{"formula": "low-density amorphous InGaZnO4 (5.24 g/cm³)", "case": "Ga atom (bonded to 4 O at 1.81 to 1.87 Å) (the lower in coupling of 2 such), quenched structure 5, no defects", "xc": "r²SCAN", "remark": "such values missed their lab check; a learned potential made the glass", "⁷¹Ga NMR quadrupolar coupling parameter C_Q [MHz]": -5.5, "quadrupolar asymmetry": 0.47}